DFT results

NH2- and H-passivated Si(100)-2×1 (one of each per dimer, NH2 lining one side of the row and H the other), surface Si atom (bonded to 2 Si, and to F and N of the adsorbate; 3.0 Å below the adsorbate-free surface's top heavy atom) beside reacted NF3 (split into N (on Si) and 3 × F (on Si)), coverage 0.85 per nm²; r²SCAN+rVV10 (remark: other products may be lower); Si-Si bond length (min) 2.33 Å; d_max(Si–Si) 2.38 Å; bond length between surface Si and adsorbate F 1.63 Å; bond length between surface Si and adsorbate N 1.73 Å